DFT results

Ti4S5Te3 (P3m1, #156), keeping the Sn4S5Te3 lattice by r2SCAN+D3(BJ) -> lowest Γ-point phonon frequency excluding acoustic modes (imaginary reported as negative) -115.4 cm^-1
MoSi2-type Ti2Pd by HSE06 -> lowest Γ-point phonon frequency excluding acoustic modes (imaginary reported as negative) 150.1 cm^-1
SnO (tin(II) oxide) (P6_3mc, #186) by rVV10 -> lowest Γ-point phonon frequency excluding acoustic modes (imaginary reported as negative) 42.87 cm^-1
RbK5P2 (P3m1), -0.75% biaxial strain in the (0001) plane by HSE06 -> lowest Γ-point phonon frequency excluding acoustic modes (imaginary reported as negative) 52.45 cm^-1